| Crystal | Symmetry | Case | Functional | Remark | Result |
|---|---|---|---|---|---|
| gas-phase dissociation AlH2(NEt2) → AlH2 + NEt2 | - | - | r²SCAN-D4//ωB97X-D3(BJ) | not checked against measurements | bond cleavage energy at 0 K 3.70 eV |
| α-TeO2 | - | Mo substituting for Te | DFT-r2SCAN | the spin is unsure | unpaired-spin count for q = +2 0.0; unpaired-spin count for q = 0 0.0; unpaired-spin count for q = -1 1; unpaired-spin count for q = -2 2; m_loc(Mo), q = -1, PAW-sphere projection 0.83 Bohr magnetons; m_loc(Mo), q = -2, PAW-sphere projection 1.64 Bohr magnetons |
| low-cristobalite SiO2(101) with 4.9 single silanol groups per square nanometre | - | reaction O-H* + Si(nPr)(OMe)3 → O-Si(OMe)3* + C3H8 (first ligand exchange), periodic surface cell, 1.63 nm² | transition-state theory on ωB97M-V//r²SCAN+rVV10 with a CCSD(T) cluster correction | r2SCAN+rVV10 missed its lab check on barriers; a higher saddle may lie on the way | log10 of the rate constant in s⁻¹ from the adsorbed state at 100 °C -17.2; log10 of the rate constant in s⁻¹ from the adsorbed state at 200 °C -11.0; log10 of the rate constant in s⁻¹ from the adsorbed state at 300 °C -7.0; log10 of the rate constant in s⁻¹ from the adsorbed state at 400 °C -4.1 |
| trimethyl(pyrrolidino)silane adsorbed on Si0.5Ge0.5(100)-(2×1), with one H on each dimer atom | - | molecular adsorption, coverage 0.82 nm⁻² | HSE06-D3//r²SCAN+rVV10 | not checked against measurements; one random arrangement of the alloy | adsorption energy, negative when adsorption is favourable -0.67 eV |
| one additional H atom incorporated in an amorphous Ta4N5 matrix | - | mean over sampled cells, zero-point vibrations neglected | DFT-r2SCAN | not checked against measurements; a learned potential made the glass | solution energy E_sol at the lowest-energy site (per atom, referenced to H2 gas) -0.35 eV |
| Pt2Si (110) surface | #139 | outer planes as cut: Si/Pt2/Si/Pt2 at depths of 0.0/1.4/2.8/4.2 Å, axes: 4.0 × 4.0 × 6.0 Å | RPBE//rev-vdW-DF2 | not checked against measurements | surface energy per unit area (at mid-range chemical potentials) 1.55 J/m2 |
| amorphous oxide with a metal composition of In:Ga:Zn = 2:1:3 | - | O atom (bonded to 1 In and 3 Zn; 3.98 Å from the defect) at an O vacancy holding two H (charge 0; as two H on metals; the missing O was bonded to 1 In and 2 Zn; nearest metals Zn at 2.2 Å, In at 2.2 Å, Zn at 2.4 Å, In at 2.9 Å and Zn at 3.2 Å) | DFT-r2SCAN | not checked against measurements; a learned potential made the glass; with the core hole its sign may differ | initial-state ΔBE(O 1s) vs. the O mean in the defect-free film 0.15 eV; change in the atom's initial-state O 1s binding energy on introducing the defect 0.05 eV |
| amorphous InGaZnO4 of low density (4.75 g/cm³) | - | In atom (bonded to 5 O and 1 H; to 5 O without the defect; 2.04 Å from the defect) at an O vacancy holding one H (charge +1; as H on metal; the missing O was bonded to 2 In, 1 Ga and 1 Zn; nearest metals Ga at 2.0 Å, In at 2.0 Å, In at 2.5 Å, Zn at 2.8 Å and Zn at 3.5 Å) | DFT-r2SCAN | such values missed their lab check, which had only other elements; a learned potential made the glass | ¹¹⁵In quadrupolar coupling constant C_Q 331 MHz; η (EFG) 0.46 |
| Ru(0001) (clean surface) | - | surface Ru atom (bonded to H and 9 Ru; level with the adsorbate-free surface's top heavy atom) beside reacted RuCpEt(CO)2 (split into C8H10ORu (on Ru) and CO (on Ru)), θ = 0.99 nm⁻² | r²SCAN on r²SCAN+rVV10 geometries | other products may be lower | atoms-in-molecules (AIM) charge on Ru in the ground state 0.03 e; Ru Bader charge (core-hole state, incl. hole charge) -0.25 e |
| 3-layer stack of InSe in AbbA BccB CbbC stacking | - | bottom-up stacking notation, uppercase anions | rev-vdW-DF2 with spin-orbit coupling | not checked against measurements | layer-resolved CBM weight (layer 2, numbered bottom to top) 36 %; layer-resolved CBM weight (layer 3, numbered bottom to top) 32 % |
| Ge | - | Ru on a lattice site, uncharged defects at 1E20/cm3, 300 K, relaxation-time approx. | r²SCAN + T-matrix and Boltzmann transport | this method missed its lab check | cut-off frequency below which phonon modes account for 50% of the lattice heat conduction 1.3 THz; phonon mean free path at 50% cumulative thermal conductivity 480 nm |
| CH3CH2CH2CH2 adsorbed on the W (110) facet | - | - | rev-vdW-DF2 | - | sum of net atomic Bader charges over the adsorbate -0.51 e; adsorbate-induced work function change, one adsorbate per 1.14 nm² -0.77 eV; highest harmonic vibrational frequency of the adsorbate 3016 cm^-1 |
| alpha-Al2O3 | R-3c | C on Al's site, neutral, 1 unpaired electron, C relaxed off the site | DFT-HSE06 | - | carbon–oxygen separation (3 closest O atoms neighbouring C or its initial position) 1.40 Å; k_stretch(C–O) for the 3 nearest O neighbouring C or its starting site 17.0 eV/Å²; carbon–oxygen separation for the 4th to 6th nearest O atoms in the combined coordination environment of C and its original site 2.62 Å; C–O bond-stretching force constant (4th to 6th closest O atoms among the neighbours of C and of its original site) 0.1 eV/Å² |
| Ag_3 on Si(100)-(2×1) fully terminated by H at one H per dimer atom | - | minimum-energy configuration found, non-reacted with the surface | r²SCAN+rVV10 | this method missed its lab check; the flat form isn't level | energy gain per atom on clustering of isolated adatoms (positive if clustering is favorable) 0.45 eV; E_(N−1) + E_1 − E_N (adsorbed clusters and isolated adatom) 0.55 eV; E_f/atom, referenced to the bulk metal 1.52 eV; mean adsorption energy per atom relative to free atoms (positive = exothermic) 1.65 eV |
| Rh(111) (clean surface) | - | surface Rh atom (bonded to 9 Rh, and to Cl and Al of the adsorbate; 0.1 Å above the adsorbate-free surface's top heavy atom; one of 2 alike) beside reacted AlCl3 (split into AlCl2 (on Rh) and Cl (on Rh)), θ = 1.01 nm⁻² | RPBE ΔSCF on r²SCAN+rVV10 geometries | its lab check passed, but had no case like this; other products may be lower | Rh 3d5/2 binding energy (referenced to the Fermi level, calibrated to one measured line) 306.88 eV; ΔE_B(Rh 3d5/2) relative to the substrate line -0.34 eV |
| sandwich of non-crystalline Al2O3 between molybdenum (110) slabs enriched in oxygen by 6.2 atoms per nm² | - | O atom (bonded to 3 Al at 1.95 to 2.02 Å and 2 Mo at 2.41 to 2.50 Å; 2.7 Å from the defect's centre; 2.2 Å into the amorphous Al2O3 from the electrode's outer plane) at an O vacancy (1.2 Å outside the electrode's outer plane) in a stack | LAK ΔSCF on r²SCAN geometries | atoms' shifts narrowly missed their lab check; one small model of the interface; the stack has a lower, rebuilt form; the shift's zero is unsure by a few tenths of an eV | O 1s BE shift (reference: mean peak position in defect-free amorphous Al2O3, 3–5.5 Å from the metal) -1.48 eV |
| rhombohedral GeTe | - | Zn substituting for Ge | DFT-HSE06 | a further charge may be stable; this method missed its lab check | only stable charge state q 0.00 e |
| planar-constrained hexagonal h-ZnO with 4.17% of the cations replaced by Be | - | fully relaxed Zn46Be2O48 supercell, one special quasi-random structure | DFT-r2SCAN | not checked against measurements | energy relative to the wurtzite-type (B4) structure 137.2 meV per formula unit |
| SrAg | #62 | r²SCAN geometry, b < c < a setting | DFT-HSE06 | - | ballistic conductance per unit area across the (111) plane 0.361 ×10¹⁵ S/m² |
| free-standing (112) slab of tetragonal (P42/nmc) HfO2 with 6 cation layers | - | pristine surface, fixed symmetry, indexed using lattice parameters 3.6, 3.6 and 5.2 Å | r²SCAN+rVV10 | not checked against measurements; keeps its phase only while its symmetry is held; the k-mesh can miss a band edge | ionisation energy I (mean of top and bottom faces) 5.51 eV; electron affinity averaged over both surfaces 1.47 eV; computed bandgap energy (counting any surface states) 4.04 eV |
| dissociation of Ta(NH2)I4* into Ta(NH2)I3* and I* on N-terminated ε-TaN(10-11) | - | - | r²SCAN+rVV10//rev-vdW-DF2 | the same calculation in rev-vdW-DF2 missed its lab check; the barrier may be far too high, as the path may not begin at the reactant's lowest pose | transition-state energy relative to the adsorbed reactant 0.71 eV |
| GaN(10-10) clean surface | - | reaction Al(CH3)3(g) → Al(CH3)2* + CH3* (dissociative adsorption; Al(CH3)2 goes to the N atom and CH3 to the Ga atom) at two bonded surface atoms (bare Ga and bare N), periodic surface cell, 1.32 nm² | ωB97M-V//r²SCAN+rVV10 | not checked against measurements | E(product) − E(separated reactants) -3.02 eV |
| interstitial H in amorphous In2O3 | - | 180-atom sample no. 6 | r²SCAN + transition-state theory | a learned potential made the glass; the activation energy is too high, to judge by measurements | log10 of the defect diffusion coefficient in cm²/s for charge state +1 at 100 °C -20.1; log10 of the defect diffusion coefficient in cm²/s for charge state +1 at 200 °C -16.1; log10 of the defect diffusion coefficient in cm²/s for charge state +1 at 300 °C -13.6; log10 of the defect diffusion coefficient in cm²/s for charge state +1 at 400 °C -11.8 |
| Pca2₁ ZrO2 with Y on 6.25% and Nb on 6.25% of the cation sites | - | (001) film, 0% biaxial strain, one Zr28Y2Nb2O64 SQS, lowest-barrier unconstrained switching path found, 32 f.u. | HSE06 on r²SCAN+rVV10 geometries | - | computed bandgap energy (at the transition state) 4.89 eV |